Task: estimate the r2SCAN result for Hf-site W next to the Zr vacancy in ordered Hf0.5Zr0.5O2 (Pc) (ordered alloy, lowest-energy configuration for each charge state) (remark: the supercell may bias an open shell's anisotropy; not checked against measurements).
Answer: change in formation energy per unit tensile biaxial strain in the (001) plane for charge state -3 with the Fermi level at the valence band maximum -33 meV/% and ∂E_form/∂ε for [100] uniaxial loading with free lateral relaxation, tensile strain positive, charge -3, Fermi energy at the VBM 42 meV/%

Q: What does DD-r²SCAN give for Ge-site Si next to the Ge vacancy in tetragonal germanium dioxide (most stable geometry for each charge state) (remark: the supercell may bias an open shell's anisotropy; not checked against measurements)?
A: The change in formation energy per unit tensile biaxial strain in the (001) plane for charge state -2 with the Fermi level at the valence band maximum is -167 meV/%, the strain derivative of the defect formation energy for uniaxial stress along [100] (tensile strain positive), charge state -2, EF at the VBM, minimum over defect orientations is -66 meV/% and the maximum strain derivative of the defect formation energy over orientations, uniaxial tension along [100], charge state -2, Fermi level at the VBM is -22 meV/%.

Q: What does r2SCAN give for La-site Cu in hexagonal lanthanum oxide (P-3m1) (most stable geometry for each charge state) (remark: the supercell may bias an open shell's anisotropy; not checked against measurements)?
A: The change in formation energy per unit tensile biaxial strain in the (001) plane for charge state -1 with the Fermi level at the valence band maximum is -71 meV/%, the strain derivative of the defect formation energy for uniaxial stress along [100] (tensile strain positive), charge state -1, EF at the VBM, minimum over defect orientations is -49 meV/% and the maximum strain derivative of the defect formation energy over orientations, uniaxial tension along [100], charge state -1, Fermi level at the VBM is 4 meV/%.

Q: What does r2SCAN give for Mg-site B next to the O vacancy in magnesium oxide (MgO) (most stable geometry for each charge state) (remark: the supercell may bias an open shell's anisotropy; not checked against measurements)?
A: The minimum dE_f/dε over defect orientations for biaxial tensile strain in the (001) plane, q = +2, EF at the VBM is -118 meV/%, the maximum dE_f/dε over defect orientations for biaxial tensile strain in the (001) plane, q = +2, EF at the VBM is -70 meV/%, the strain derivative of the defect formation energy for uniaxial stress along [110] (tensile strain positive), charge state +2, EF at the VBM, minimum over defect orientations is -78 meV/% and the maximum strain derivative of the defect formation energy over orientations, uniaxial tension along [110], charge state +2, Fermi level at the VBM is -12 meV/%.